{"formula": "monoclinic hafnium oxide", "case": "substitutional As impurity at the O site (As_O), O site type: 4 × Hf at mean 2.20 Å, spin polarization 0 μB at q = +3 and 1 μB at q = +2, metastable minimum used for q = +2", "xc": "r²SCAN", "remark": "it has rearranged away from the named sites; one charge is never the lowest (negative U); the host also self-traps holes; from an extrapolated curve; such barriers missed their lab check, and real ones can be far lower", "Marcus barrier height for hole trapping at the defect with charge +2 [eV]": 0.24}
{"formula": "gaseous Rh(C5Me5)(cod)", "case": "name: (1,5-cyclooctadiene)(pentamethylcyclopentadienyl)rhodium", "xc": "ωB97M-V without VV10//ωB97X-D3(BJ)", "remark": "not checked against measurements", "isotropic static electronic polarizability [Å³]": 34.9}
{"formula": "wurtzite ZnO containing 66.7 at.% magnesium relative to total cations", "case": "fully relaxed Mg32Zn16O48 supercell, one special quasi-random structure", "xc": "HSE", "remark": "this method missed its lab check", "calculated band gap (counting any defect levels) [eV]": 4.09}
{"formula": "amorphous In-Ga-Zn oxide (In:Ga:Zn = 1:1:2)", "case": "O atom (bonded to 2 In and 1 Ga; 3.17 Å from the defect) at an O vacancy (charge 0; the missing O was bonded to 1 In, 1 Ga and 2 Zn; nearest metals Zn at 1.8 Å, Ga at 2.1 Å, In at 2.5 Å, Zn at 2.6 Å and Zn at 2.9 Å)", "xc": "LAK on r2SCAN geometries", "remark": "such values missed their lab check; a learned potential made the glass", "C_Q (e²qQ/h) of ¹⁷O [MHz]": 3.32}